Simulation summary

Formula	Space group	Method	Result
LaZrBi₃	Pbcm, #57	r2SCAN+rVV10	Drude plasma frequency 3.52 eV; rms Fermi velocity ⟨v_F²⟩^(1/2) 6.07 ×10⁵ m/s; product of resistivity and mean free path 27.7 ×10⁻¹⁶ Ω m²; smallest intraband plasma frequency 1.07 eV; ωp,max 4.57 eV; ρ × λ (best axis) 18.0 ×10⁻¹⁶ Ω m²
Y₃Fe₆CoNi₂	R3̄m, #166	DFT-HSE06	calculated band gap Eg 0.00 eV